Computed values

| compound | space group | method | result |
|---|---|---|---|
| rhombohedral MgCN₂ | R3̄m | r2SCANh | computed band-gap energy 5.00 eV |
| trigonal HfPt₃S₈ | P3̄m1 | r2SCAN+rVV10 | cell parameter a 3.567 Å; cell length c 21.33 Å; mass density 7.207 g/cm^3; mean nearest-neighbour (NN) spacing 2.426 Å |
| monoclinic Ca₂SnSeS₂ | C2 | PET-OMAD-S (machine-learned potential) | E_f -1.57 eV per atom |
| hexagonal HgCdSSe | P6₃mc | LMBJ | directional harmonic mean hole mass ⟨1/mh*⟩⁻¹ 0.343 m_e |